Simulation summary

r2SCAN+rVV10 run on Li2MoTe2 (space group R-3c), (11-26) surface finished: γ_surf = 0.38 J/m²
r²SCAN run on Fe2MnSi (space group P42/mmc), (100) surface finished: γ_surf = 2.07 J/m²
r2SCAN+rVV10 run on Li2MgGeSe4 (space group Pmn21), (120) surface finished: γ_surf = 0.39 J/m²
PBEsol run on YNi2Zn3(30-31) surface (space group No. 191), no spin finished: γ_surf = 1.62 J/m²
r2SCAN+rVV10 run on Mo2Sb2O11(0001) surface (space group No. 155) finished: γ_surf = 0.19 J/m²
r²SCAN run on Pd8BrF15 (space group R3), (2-1-16) surface (remark: perhaps lowered by a distortion) finished: γ_surf = 0.61 J/m²
r²SCAN run on boron sulfide (B2S3) (space group No. 9), (010) surface finished: γ_surf = 0.15 J/m²
r2SCAN+rVV10 run on RhBi4(110) surface (space group No. 230) finished: γ_surf = 0.60 J/m²
r²SCAN run on Ca2Hf3O8(122) surface (space group No. 2) finished: γ_surf = 1.06 J/m²
r²SCAN run on TiCoGe(311) surface (space group No. 216) finished: γ_surf = 1.84 J/m²
r²SCAN run on Ag8Al7MoF32(1-11) surface (space group No. 2) finished: γ_surf = 0.56 J/m²
r²SCAN run on Ca2Bi2O7(210) surface (space group No. 227) finished: γ_surf = 0.93 J/m²